Relaxed structures from a DFT study of InMe3 adsorbed on bare amorphous Al2O3

They can include metastable forms and reference structures, such as a clean host or a free molecule. Learned potentials proposed many of the starting structures, and made any amorphous part.

A slab (Al36C3H15InO57), relaxed in r2SCAN+rVV10 with the first 52 atoms held:
112
Lattice="10.3634 0 0 -0.0736 10.699 0 0 0 31" pbc="T T F"
H 0.559 4.656 5
H 9.607 0.713 5.199
H 5.632 10.403 5.731
O 0.467 5.129 5.829
O 9.748 10.666 5.761
H 9.216 6.821 6.071
O 5.081 10.394 6.52
H 5.85 3.325 6.611
H 1.074 0.032 6.696
O 8.667 6.339 6.703
O 9.895 2.857 6.856
O 7.309 9.059 6.923
O 7.394 1.112 7.008
O 5.21 2.731 7.013
O 2.407 3.369 7.13
Al 9.449 4.684 7.081
Al 1.776 5.05 7.104
O 2.843 6.349 7.106
Al 8.641 10.293 7.097
O 1.708 0.529 7.281
Al 1.059 2.227 7.485
Al 5.694 1.061 7.626
O 7.882 4.029 7.639
O 9.609 8.793 7.656
Al 8.473 2.212 7.85
Al 5.698 9.097 7.78
Al 8.071 7.673 7.858
O 3.776 9.044 8.201
Al 3.864 3.176 8.336
O 0.419 4.942 8.326
O 9.387 0.712 8.424
Al 3.141 7.388 8.432
O 4.031 1.361 8.509
O 6.329 7.542 8.528
Al 2.936 10.63 8.5
O 5.972 10.427 8.972
Al 6.879 4.149 9.114
O 0.801 2.328 9.245
O 5.134 4.168 9.174
Al 10.305 8.272 9.16
O 1.593 7.613 9.329
O 9.011 7.104 9.36
O 7.605 2.534 9.503
O 2.728 4.054 9.619
Al 0.226 0.58 9.739
O 4.096 6.629 9.674
Al 0.954 4.024 9.782
O 1.936 10.629 9.955
O 7.274 5.504 10.122
Al 5.875 6.843 10.183
O 9.971 9.604 10.252
Al 4.009 4.947 10.604
Al 5.881 10.108 10.684
Al 8.943 6.029 10.772
Al 8.095 1.832 10.995
O 10.161 4.636 10.998
Al 1.835 7.165 11.052
O 9.777 1.36 11.181
O 6.288 8.395 11.156
O 7.239 0.376 11.47
O 0.121 7.352 11.5
O 2.469 5.623 11.629
O 5.212 5.943 11.643
O 4.386 10.517 11.575
O 4.576 3.472 11.705
Al 2.511 10.355 11.677
O 2.556 8.507 11.942
Al 10.085 9.017 11.924
O 2.34 1.466 12.239
O 7.581 2.795 12.416
Al 0.578 1.37 12.539
O 8.526 5.84 12.485
O 0.773 10.299 12.562
Al 3.501 2.612 12.828
Al 6.922 8.346 12.834
O 8.544 9.076 12.767
Al 5.925 3.266 12.862
Al 9.92 4.701 12.902
Al 7.803 10.645 13.125
O 0.029 2.917 13.163
Al 4.85 0.026 13.354
Al 2.407 5.356 13.398
Al 5.153 6.04 13.365
O 5 1.791 13.524
O 6.296 9.876 13.608
Al 2.749 8.324 13.73
Al 8.758 2.667 13.841
O 0.75 5.62 13.835
O 2.97 3.838 13.871
O 6.103 4.647 13.93
O 3.553 6.677 13.9
O 6.449 7.089 13.868
O 3.461 9.869 14.04
O 8.764 0.988 14.117
Al 7.775 5.784 14.149
O 8.73 4.264 14.417
O 1.248 8.15 14.616
O 8.82 6.858 15.047
Al 0.157 6.787 15.09
H 9.985 0.053 16.247
H 3.949 7.85 16.525
In 1.482 8.928 16.647
H 9.198 9.187 16.665
C 0.823 6.307 16.932
C 9.975 9.905 16.93
H 0.255 5.368 17.008
H 1.876 6.032 17.042
H 4.089 9.523 17.1
C 3.519 8.6 17.19
H 0.517 6.833 17.847
H 9.837 10.247 17.954
H 3.577 8.236 18.215

A slab (Al36C3H15InO57), relaxed in r2SCAN+rVV10 with the first 52 atoms held:
112
Lattice="10.3634 0 0 -0.0736 10.699 0 0 0 31" pbc="T T F"
H 0.559 4.656 5
H 9.607 0.713 5.199
H 5.632 10.403 5.731
O 0.467 5.129 5.829
O 9.748 10.666 5.761
H 9.216 6.821 6.071
O 5.081 10.394 6.52
H 5.85 3.325 6.611
H 1.074 0.032 6.696
O 8.667 6.339 6.703
O 9.895 2.857 6.856
O 7.309 9.059 6.923
O 7.394 1.112 7.008
O 5.21 2.731 7.013
O 2.407 3.369 7.13
Al 9.449 4.684 7.081
Al 1.776 5.05 7.104
O 2.843 6.349 7.106
Al 8.641 10.293 7.097
O 1.708 0.529 7.281
Al 1.059 2.227 7.485
Al 5.694 1.061 7.626
O 7.882 4.029 7.639
O 9.609 8.793 7.656
Al 8.473 2.212 7.85
Al 5.698 9.097 7.78
Al 8.071 7.673 7.858
O 3.776 9.044 8.201
Al 3.864 3.176 8.336
O 0.419 4.942 8.326
O 9.387 0.712 8.424
Al 3.141 7.388 8.432
O 4.031 1.361 8.509
O 6.329 7.542 8.528
Al 2.936 10.63 8.5
O 5.972 10.427 8.972
Al 6.879 4.149 9.114
O 0.801 2.328 9.245
O 5.134 4.168 9.174
Al 10.305 8.272 9.16
O 1.593 7.613 9.329
O 9.011 7.104 9.36
O 7.605 2.534 9.503
O 2.728 4.054 9.619
Al 0.226 0.58 9.739
O 4.096 6.629 9.674
Al 0.954 4.024 9.782
O 1.936 10.629 9.955
O 7.274 5.504 10.122
Al 5.875 6.843 10.183
O 9.971 9.604 10.252
Al 4.009 4.947 10.604
Al 5.865 10.119 10.68
Al 8.94 6.025 10.764
Al 8.115 1.84 11
O 10.126 4.619 10.986
Al 1.884 7.197 11.057
O 9.788 1.364 11.17
O 6.248 8.397 11.167
O 7.278 0.348 11.419
O 0.16 7.335 11.519
O 2.476 5.633 11.619
O 5.228 5.911 11.649
O 4.391 10.559 11.585
O 4.527 3.444 11.69
Al 2.487 10.378 11.694
Al 10.103 8.994 11.891
O 2.61 8.521 11.96
O 2.251 1.443 12.332
O 7.552 2.734 12.469
O 8.523 5.884 12.486
O 0.783 10.233 12.544
Al 0.422 1.283 12.683
O 8.554 8.982 12.734
Al 3.433 2.602 12.838
Al 5.881 3.232 12.823
Al 6.893 8.345 12.835
Al 9.871 4.634 12.875
Al 7.902 10.602 13.024
O 0.002 2.938 13.207
Al 4.883 0.036 13.36
Al 2.384 5.38 13.383
Al 5.11 6.031 13.368
O 4.963 1.804 13.534
O 6.376 9.927 13.6
O 9.133 0.896 13.796
O 0.702 5.613 13.782
Al 2.756 8.363 13.786
O 2.971 3.877 13.864
O 3.538 6.679 13.909
O 6.437 7.06 13.858
Al 8.737 2.616 13.968
O 5.99 4.586 13.98
O 3.564 9.844 14.084
Al 7.771 5.806 14.151
O 8.692 4.298 14.361
Al 0.033 7.018 14.597
O 1.249 8.16 14.59
H 6.982 2.097 14.842
O 8.806 6.887 15.082
C 7.274 2.286 15.886
H 3.674 1.853 16.133
H 8.219 2.808 16.057
In 5.629 3.753 16.338
H 7.275 1.314 16.376
H 2.916 3.408 16.503
C 3.757 2.759 16.733
H 5.553 6.484 16.658
H 7.254 6.001 16.778
C 6.231 5.715 17.032
H 3.724 2.482 17.789
H 6.157 5.718 18.122

A slab (Al36C3H15InO57), relaxed in r2SCAN+rVV10 with the first 52 atoms held:
112
Lattice="10.3634 0 0 -0.0736 10.699 0 0 0 31" pbc="T T F"
H 0.559 4.656 5
H 9.607 0.713 5.199
H 5.632 10.403 5.731
O 0.467 5.129 5.829
O 9.748 10.666 5.761
H 9.216 6.821 6.071
O 5.081 10.394 6.52
H 5.85 3.325 6.611
H 1.074 0.032 6.696
O 8.667 6.339 6.703
O 9.895 2.857 6.856
O 7.309 9.059 6.923
O 7.394 1.112 7.008
O 5.21 2.731 7.013
O 2.407 3.369 7.13
Al 9.449 4.684 7.081
Al 1.776 5.05 7.104
O 2.843 6.349 7.106
Al 8.641 10.293 7.097
O 1.708 0.529 7.281
Al 1.059 2.227 7.485
Al 5.694 1.061 7.626
O 7.882 4.029 7.639
O 9.609 8.793 7.656
Al 8.473 2.212 7.85
Al 5.698 9.097 7.78
Al 8.071 7.673 7.858
O 3.776 9.044 8.201
Al 3.864 3.176 8.336
O 0.419 4.942 8.326
O 9.387 0.712 8.424
Al 3.141 7.388 8.432
O 4.031 1.361 8.509
O 6.329 7.542 8.528
Al 2.936 10.63 8.5
O 5.972 10.427 8.972
Al 6.879 4.149 9.114
O 0.801 2.328 9.245
O 5.134 4.168 9.174
Al 10.305 8.272 9.16
O 1.593 7.613 9.329
O 9.011 7.104 9.36
O 7.605 2.534 9.503
O 2.728 4.054 9.619
Al 0.226 0.58 9.739
O 4.096 6.629 9.674
Al 0.954 4.024 9.782
O 1.936 10.629 9.955
O 7.274 5.504 10.122
Al 5.875 6.843 10.183
O 9.971 9.604 10.252
Al 4.009 4.947 10.604
Al 5.862 10.128 10.68
Al 8.94 6.049 10.774
O 10.158 4.646 10.916
Al 8.084 1.852 10.998
Al 1.829 7.151 11.022
O 9.767 1.444 11.164
O 6.257 8.409 11.173
O 7.263 0.365 11.435
O 0.073 7.223 11.453
O 5.197 5.969 11.649
O 4.378 10.578 11.574
O 4.524 3.481 11.716
O 2.444 5.618 11.662
Al 2.469 10.45 11.667
O 2.502 8.559 11.834
Al 10.254 8.889 12.129
O 2.228 1.575 12.282
O 7.513 2.787 12.447
O 0.78 10.376 12.505
Al 0.425 1.391 12.633
O 8.579 5.605 12.573
Al 10.15 4.761 12.696
Al 6.909 8.383 12.837
O 8.572 9.002 12.78
Al 3.438 2.651 12.866
Al 5.853 3.266 12.883
Al 7.903 10.62 13.029
O 10.303 3.073 13.195
Al 4.84 0.043 13.353
Al 5.115 6.137 13.362
Al 2.435 5.414 13.451
O 4.941 1.809 13.552
Al 2.573 8.415 13.633
O 6.348 9.945 13.599
O 9.045 0.994 13.837
Al 8.695 2.706 13.843
O 3.011 3.908 13.931
O 5.995 4.692 13.898
O 0.762 5.582 13.883
O 3.502 6.803 13.892
O 6.527 7.073 13.852
O 0.826 8.211 13.883
O 3.422 9.876 13.975
Al 7.678 5.586 14.148
O 8.234 3.959 14.889
Al 0.167 6.95 14.944
O 8.859 6.45 15.212
H 1.034 3.855 16.003
C 1.162 7.059 16.646
H 2.003 6.359 16.694
In 8.99 4.834 16.781
H 1.584 8.063 16.77
C 0.467 3.749 16.928
H 0.229 2.693 17.079
H 6.351 5.125 17.218
H 0.574 6.881 17.554
H 1.075 4.09 17.764
C 7.21 5.388 17.839
H 7.211 6.465 17.999
H 7.114 4.883 18.798

The free adsorbate (C3H9In), relaxed in r2SCAN+rVV10:
13
C3H9In
In 0.009 0.012 -0.011
C 2.111 0.545 -0.024
H 2.63 0.074 0.811
H 2.257 1.623 0.027
H 2.571 0.178 -0.944
C -0.575 -2.058 0.279
H 0.266 -2.737 0.149
H -1.368 -2.335 -0.417
H -0.966 -2.186 1.29
C -1.525 1.523 -0.267
H -1.967 1.757 0.704
H -1.119 2.443 -0.685
H -2.325 1.159 -0.912
